r2SCAN ΔSCF on r2SCAN+rVV10 geometries predicts that a C atom (in C5MoO5; bonded to O and Mo; C-O 1.15 Å, C-Mo 1.97 Å) of the adsorbed product of the step Mo(CO)6 → Mo(CO)5* + CO on NH$_{2}$/NH-terminated β-Si$_{3}$N$_{4}$(0001) with 6.0 NH$_{2}$ nm⁻² and 6.0 NH nm⁻² (surface coverage 0.67 nm⁻²) (remark: not checked against measurements; the product may have lower forms) has a core-level C 1s binding-energy shift (relative to C bonded to O and Mo in gaseous hexacarbonylmolybdenum) of -3.01 eV, an initial-state part of the C 1s shift (relative to C bonded to O and Mo in gaseous hexacarbonylmolybdenum) of -2.05 eV and a final-state (screening) part of the C 1s shift (relative to C bonded to O and Mo in gaseous hexacarbonylmolybdenum) of -0.96 eV.
HSE06-D3(BJ)//r2SCAN+rVV10 with a ωB97M-V cluster correction gives the reaction H(g) + Cl* → HCl(g) (abstraction by a radical) at a surface Ge atom on Cl-covered Ge(110) (1.36 nm² cell) (remark: not checked against measurements; includes the strain of a crowded layer) a reactant adsorption energy (negative if bound) of 0.03 eV.
DFT-r2SCAN gives S substituting for Si at the Σ5 (310)[001] symmetric tilt grain boundary in fluorite CoSi2 (GB solute coverage = 1.12 atoms nm⁻²) (remark: a lower structure may exist) a nearest-neighbor S-Co distance (shortest) of 2.16 angstrom, a nearest-neighbor S-Si distance (shortest) of 2.30 angstrom, a net Bader charge of the S solute atom of -1.23 e and an expansion normal to the boundary relative to the clean boundary of -0.01 angstrom.
HSE06 (relaxed in HSE06) gives a substitutional fluorine impurity (F_O) in an amorphous oxide of Ga and Zn in the atomic ratio 5:1 (site: O, original bonds: O–Ga 1.81 Å, O–Ga 1.87 Å, O–Ga 1.96 Å) (remark: a learned potential made the glass; not checked against measurements; one site in one model; includes a lasting rearrangement of the glass) a (+1/-1) thermodynamic transition level below the conduction band edge of -0.05 eV.
rev-vdW-DF2 predicts that the ligand-loss step Al(N(CH$_{3}$)$_{2}$)3Br(ad) → Al(N(CH$_{3}$)$_{2}$)2Br(ad) + N(CH$_{3}$)$_{2}$(ad) on the Al-terminated Al$_{3}$Ti(110) slab has a TS Al···N distance (bond cleavage) of 2.89 angstrom, a magnitude of the imaginary frequency at the transition state in the rigid-slab approximation of 62 cm⁻¹, a net adsorbate charge at the transition state from Bader analysis of -1.64 e and a zero-point vibrational energy correction to the forward reaction barrier of -0.07 eV.
transition-state theory on r2SCAN+rVV10 gives tricarbonyl(trimethylenemethane)ruthenium adsorbed on a full inhibitor layer of bis(dimethylamino)dimethylsilane (bound by SiMe2(NMe2)2 + H* → SiC4H12N* + C2H7N; 1.4 per nm²), less one molecule per cell, on Cu$_{2}$O(100) model of the Cu native oxide, with 5.6 bridging OH sites per nm² (surface cell area 1.43 nm², p = 10 Pa) (remark: not checked against measurements; with estimated vibrations) a log10 of the equilibrium fractional coverage by the intact molecule at 250 °C, ignoring reactions of -7.0.
r2SCAN+rVV10 predicts that MoO$_{2}$Cl$_{2}$ adsorbate on Si(111) with a complete Si–CH$_{3}$ termination layer (adsorbed as the whole molecule, 0.87 per square nanometre) (remark: the gap nearly closes, so it's sensitive to the cell and method) has a total Bader charge summed over the adsorbate atoms, net of nuclear charge of -0.08 e and an adsorption-induced vacuum level shift of 0.51 eV.
DFT-HSE06 gives an O vacancy near the interface of HfO$_{2}$/SiO$_{2}$ on the (001) surface of Si (in amorphous SiO$_{2}$, 0.1 Å from interface 1 with the upper Si(001) face, site coordinated by 2 Si) (remark: one site in one model; this method missed its lab check) a Fermi-contact term A$_{iso}$ for Si-29, atom of highest spin density, q = -1 of -437.8 MHz.
rev-vdW-DF2 predicts that BC* on Ru(10$\bar{1}$5) (remark: this method missed its lab check) has a ΔE$_{f}$ (vs. BH$_{3}$(g), CH$_{4}$(g), H$_{2}$(g)) of -0.71 eV.
LC-ωPBE-D3(BJ)/SMD//B3LYP-D4 predicts that the aqueous reaction HF + H15FOSi10 (SMILES O[Si]1(F)[SiH]2[SiH2][SiH]3[SiH2][SiH]([SiH2]2)[SiH2][SiH]1[SiH2]3) → H16F2OSi10 (SMILES O[Si](F)(F)[SiH]1[SiH2][SiH]2[SiH2][SiH2][SiH2][SiH]([SiH2]2)[SiH2]1) (undissociated molecules at 1 mol/L in pure water, no explicit solvent) (remark: checked against only a few measurements; the continuum hydrates HF too weakly) has a ΔG$_{rxn}$ at 25 °C of -94.8 kJ mol⁻¹.
ωB97M-V//ωB97X-D3(BJ) predicts that gaseous BMe2(SiCl3) (name: dimethyl(trichlorosilyl)borane) has a B 2p weight in the excess-electron MO of the relaxed anion of 52 %, a Si 3p weight in the excess-electron MO of the relaxed anion of 14 %, a H 1s weight in the excess-electron MO of the relaxed anion of 11 %, a Cl 3p weight in the excess-electron MO of the relaxed anion of 8 %, a weight of the relaxed anion's excess-electron orbital outside the span of the occupied free-atom shells of 12 % and an RMS radius of the excess-electron orbital in the relaxed anion of 1.9 angstrom.
DFT-r2SCAN predicts that substitutional Si on the W sublattice at the (211) twin boundary in C11b WSi$_{2}$ (substituting on the most compressed W site, one antisite atom per 0.85 nm²) (remark: not checked against measurements) has an E$_{seg}$ relative to a substitutional site in bulk WSi$_{2}$ (negative if bound) of -1.16 eV.
DFT-PBEsol predicts that Si at the Σ5 (001) twist grain boundary in bcc Mo (one solute atom per 0.99 nm²) (remark: only its sign in r2SCAN was checked against measurements) has a change in ideal work of separation per segregant atom, Rice-Wang thermodynamic model, segregant remaining at its as-fractured site (negative if embrittling) of -0.38 eV.
r2SCAN on HSE06 geometries predicts that the Mn$_{Ga}$ defect in InGaZnO$_{4}$ (space group P2/m, #10) (Ga and Zn ordered in rows, charge 0, spin 2, about Cs symmetry, nucleus: Zn with 4 O at 1.97 to 2.03 Å, 3.13 Å from the atom with the most spin, mean of 2 alike) (remark: the isotropic part lacks core polarization) has an isotropic part of the zinc-67 hyperfine coupling of 2.40 MHz and an axial component (A∥ − A$_{iso}$)/2 of the ⁶⁷Zn hyperfine tensor of 0.17 MHz.
ωB97X-D3(BJ) gives gaseous IrH(CH3O)(acac)(CO)2 (acac: acetylacetonate) a dipole moment of 2.27 D.
DD-r2SCAN gives the F$_{O}$ defect in zircon-type HfSiO$_{4}$ (lowest-energy structure taken separately for each charge) (remark: a doubtful state; not checked against measurements) a (+1/-1) thermodynamic transition level above the valence band edge of 6.44 eV, a pressure derivative of the (+1/-1) level position above the valence-band maximum of 12 meV/GPa and a shift per unit pressure of the (+1/-1) trap depth measured from the conduction band edge, E$_{C}$ − E$_{T}$ of 13 meV/GPa.